First-principles data

| Crystal | Space group | Case | Functional | Remark | Result |
|---|---|---|---|---|---|
| Cd3ZnS4 | P3m1 | neutral Cd vacancy (site 2 of 3), 32-atom cell | PBEsol | - | average outward movement of the atoms coordinating the defect site -0.160 Å; greatest distance moved by any host atom 0.204 Å |
| TiSiC<sub>2</sub> | P3m1, No. 156 | N<sub>C</sub> center (next to 1 Si and 3 Ti), (0001) biaxial strain ε<sub>∥</sub> = -1.5% (ordered-cell indexing), 1 of 16 sublattice sites | revTPSS | doubtful: the moment doesn't fit the electron count, so bands are partly filled on this k-mesh | calculated maximum bandgap in the neighbourhood of the Fermi energy 0.977 eV; calculated electronic gap between occupied and empty levels 0.000 eV |
| CuPt-ordered GaAs<sub>0.5</sub>Sb<sub>0.5</sub> | - | - | PET-OMat-S (machine-learned potential) | - | average volume per atom 26.9 Å³ per atom |
| carbon (C) | - | N<sub>C</sub> center in a sheet, on 1 of 32 sublattice sites | PBE | doubtful | E<sub>vac</sub> − E<sub>F</sub> 3.41 eV |
| In<sub>4</sub>NAs<sub>2</sub>Sb | Pmm2, No. 25 | - | r2SCAN | - | electronic DOS in a window of about ±0.4 eV centered on the Fermi energy 0.123 states/eV per atom |
| HfSiC<sub>2</sub> | P3m1, No. 156 | - | PET-OMat-S (machine-learned potential) | - | Hill shear modulus 46.08 GPa; Hill Young's modulus E<sub>H</sub> 126.4 GPa; second-order elastic constant C<sub>11</sub> 285.8 GPa; second-order elastic constant C<sub>12</sub> 96.19 GPa; second-order elastic constant C<sub>13</sub> 94.63 GPa; second-order elastic constant C<sub>33</sub> 334.0 GPa |
| InTe | P63/mmc | sheet, 2 layers | HSE06 | - | ionization energy 5.47 eV |
| hafnium monosilicide (HfSi) | - | film, in (100) orientation,, ~14 Å thick, outermost Hf replaced by Zr | r2SCAN | - | electronic DOS in a window of about ±0.2 eV centered on the Fermi energy 0.476 states/eV per atom |
| ZnAg<sub>2</sub>SiSO<sub>3</sub> | Pc, No. 7 | - | r2SCAN | doubtful: the cell and its end members may not have kept one structure | E<sub>mix</sub> (ref. Ag<sub>2</sub>ZnSiO<sub>4</sub> and Ag<sub>2</sub>ZnSiS<sub>4</sub>, both Pc) -1.391 meV atom⁻¹ |
| NiPdGe<sub>2</sub> (100) surface | Pmn2<sub>1</sub>, No. 31 | film 7.1 angstroms in thickness | MACE-MPA-0 (machine-learned potential) | - | surface formation energy 1.15 J m⁻² |
| A15 niobium-three-tin | - | Va<sub>Nb</sub><sup>0</sup> center, 32-atom supercell | PBEsol | - | electronic DOS in a window of about ±0.4 eV centered on the Fermi energy 1.057 states/eV per atom |
| GeScSbSe<sub>4</sub> | R3m, No. 160 | 2D sheet, 2-layer slab | vdW-DF-cx | - | electronic DOS in a window of about ±0.2 eV centered on the Fermi energy 0.363 states/eV per atom |